| Formula | Space group | System | Functional | Result |
|---|---|---|---|---|
| Li6HgO4 | P42/nmc | - | PBEsol+U | hole mass (harmonic mean over directions) 1.973 m_e |
| Sn<sub>2</sub>SiGeO<sub>8</sub> | P1, #1 | ε<sub>biax</sub> = +1.6% in the (010) plane | PBE0 | calculated band gap 4.97 eV |